Simulation summary

optB88-vdW//r2SCAN+rVV10 predicts that the reaction O-H* + HfCpCl3 → O-HfCl3* + CpH (HfCpCl3 = trichloro(cyclopentadienyl)hafnium) on β-Si3N4(0001) surface terminated with 6.0 OH nm⁻² and 6.0 NH nm⁻² (simulation cell cross-section 1.50 nm²) (remark: not checked against measurements; the slab has a lower form) has a ΔEr for forming the adsorbed products from the non-interacting reactants of -0.72 eV, a ΔE_rxn (separated reactants → separated products) of -0.14 eV and a product desorption energy of 0.58 eV. HSE06 on r2SCAN geometries predicts that the APB on (110) in ZnTe (space group F-43m) (after lateral sliding from ideal registry, at +3% strain along the plane normal, accounting for work done against the constant tensile load) (remark: not checked against measurements) has a fault energy per unit area of 1204 mJ/m². HSE06 on r2SCAN geometries predicts that an In atom (neighbours O at 2.00, 2.05, 2.07 and 2.11 Å; nearest metal In at 3.16 Å; 2.55 Å from the defect) at interstitial H (charge +1; as a hydroxyl; nearest metals In at 2.6 Å, In at 2.7 Å, Ga at 2.8 Å, In at 2.8 Å and Ga at 2.9 Å) in non-crystalline In-Ga oxide of metal composition In:Ga = 1:1 (remark: such values missed their lab check, which had only other elements; a learned potential made the glass) has a ¹¹⁵In quadrupole coupling C_Q (eQV_zz/h) of 317 MHz and an electric-field-gradient (EFG) asymmetry η of 0.45. PBE0-D3(BJ) predicts that gaseous Rh(iPr-amd)(CO)2 (iPr-amd: N,N'-diisopropylacetamidinato) has a dipole moment of the molecule, μ of 3.99 D, a HOMO level of -5.89 eV, a calculated H-L gap of 4.61 eV, a ZPE of 687.0 kJ mol⁻¹, a standard molar entropy at 298 K of 581 J/(mol K) and a harmonic vibrational frequency of the most intense IR band of 2090 cm-1. LDA on r2SCAN+rVV10 geometries predicts that a shorted capacitor of polar (Pca21) Hf0.5Zr0.5O2 (001) between Ti-ended TiN(111) electrodes (8 cation planes thick, ordered alloy, rock-salt TiN strained to fit the film, abrupt single-domain model, polarization counted from cubic fluorite, with 1/2 O added for each outermost cation at its top interface, polarized toward the top interface) (remark: not checked against measurements; the reference film became distorted at an interface) has a top-interface CBO shift from the stoichiometric-interface value of -0.05 eV. rev-vdW-DF2 gives the reaction AlH2(CH2CHCH2)* → AlH2* + CH2CHCH2* on Al/Co-terminated CoAl(110) (remark: this method missed its lab check) a reaction barrier measured from the adsorbed reactant of 0.54 eV and a transition-state level on the energy profile, with the gas-phase reactant as zero of -3.04 eV. r2SCAN+rVV10 gives a 6-atom Sn cluster on α-cristobalite SiO2(101) at 4.9 F nm⁻² (most favorable adsorption geometry found, cluster unreacted with the surface) (remark: this method missed its lab check) a per-atom dissociation energy of the supported cluster into isolated adatoms of 2.46 eV, a dissociation energy for loss of one atom as an isolated adatom of 3.42 eV, a cohesive energy per atom of the adsorbed cluster, including its bonding to the surface, vs. free atoms (positive = bound) of 2.76 eV, a fragmentation energy into adsorbed clusters of 4 and 2 atoms of 4.18 eV and a fragmentation energy into adsorbed clusters of 3 and 3 atoms of 4.53 eV. PBEsol on r2SCAN geometries predicts that the model's 42 Hf atoms bonded to seven O in the monoclinic HfO2(010) in a stack of monoclinic HfO2(010) between W(110) electrodes (remark: atoms' shifts narrowly missed their lab check; one small model of the interface; the shift's zero is unsure by a few tenths of an eV; the frozen core made Hf's shifts 21% too large in test molecules) has a site-averaged Hf 4f core-level binding-energy shift (initial-state approximation, referenced to the mean for monoclinic HfO2(010) sites 3 to 5.5 Å from the metal) of -0.01 eV, a min ΔE_init(Hf 4f) relative to the mean binding energy 3–5.5 Å from the metal in monoclinic HfO2(010) of -0.57 eV and a highest Hf 4f binding-energy shift in the initial-state approximation, referenced to the average 3–5.5 Å from the metal in monoclinic HfO2(010) of 0.28 eV. r2SCAN-D4/SMD//B3LYP-D4 with no outer waters gives the aqueous conversion of [Zr(C2H5O2)(OH)3(H2O)] (distorted octahedral, singlet, ligand bound by 1 alcohol O and 1 alcohol OH, protonated at coordinated alcohol O) to [Zr(C2H6O2)(OH)4(H2O)] (octahedral, singlet, ligand bound by 1 alcohol OH, protonated at alcohol O and coordinated alcohol O) (balanced by liquid water; ligand, in any protonation state: ethylene glycol) (remark: not checked against measurements) a standard Gibbs free energy change at 25 °C of 13.4 kJ mol⁻¹. rev-vdW-DF2//r2SCAN+rVV10 gives the etch step HCl(g) → Cl (on 2 Hf) + H (on 1 O) (HCl splitting its H-Cl bond, starting over Hf and O) on bare m-HfO2(001) surface (1.06 nm^2 surface supercell) (remark: not checked against measurements; other bonds change too; the surface is metastable, as it has a lower form) a reaction energy of the same dissociation from separated reactants to the lowest-energy product found (bonding may differ from the equation) of -2.66 eV. LDA gives cation–anion codoped Pca2₁ HfO2 (Sc on 6.25% of cation sites, F on 3.12% of anion sites) (fully relaxed, single Hf30Sc2O62F2 SQS) (remark: not checked against measurements) an average high-frequency dielectric constant ε∞ of 5.08. optB88-vdW//rev-vdW-DF2 gives AlBrI3 adsorbed at the Al-terminated γ-TiAl(110) surface (remark: the same calculation in rev-vdW-DF2 missed its lab check) a formation energy ΔEf with respect to solid aluminum and gaseous HBr, HI and H2 of -6.13 eV. LAK ΔSCF on r2SCAN geometries gives the metal atom (of those within 4 Å) whose 1s level changes most at an O vacancy (charge +2) in non-crystalline Ga-Zn oxide of metal composition Ga:Zn = 1:5 (remark: not checked against measurements; a learned potential made the glass; without the cell's charged background, about 0.2 eV higher per unit of positive charge; some sites include a lasting rearrangement of the glass) a Zn 2p BE shift vs. the defect-free film's Zn mean (average of 7 Zn sites) of 0.81 eV, a minimum Zn 2p core-level binding-energy shift over 7 Zn sites (relative to the Zn mean in the defect-free film) of -0.13 eV and a Zn 2p chemical shift with respect to the average Zn 2p binding energy in the defect-free film, highest of 7 sites where that atom is zinc of 1.27 eV. rev-vdW-DF2//r2SCAN+rVV10 gives the etch reaction AlF3(s) + Hacac(g) → AlF2(acac)(g) + HF(g) of crystalline AlF3 (space group R-3c) (remark: only r2SCAN+rVV10 has a lab check's verdict) an overall reaction energy, normalized per atom removed of 1.79 eV. RPBE//rev-vdW-DF2 predicts that the Rh(111) surface reaction step RhCl(CO)2(s) + BH2(s) → Rh(CO)2(s) + BH2Cl(s), with (s) denoting an adsorbed surface species has a barrier height from the separately adsorbed reactants of 0.67 eV. r²SCAN predicts that GaN (space group P63mc) (WZ, (11-22)[-1-123] shear loading, other σij = 0) has a lowest phonon frequency at 24.5% shear strain (small-supercell wavevectors, translational modes excluded, negative if imaginary) of 2.15 THz.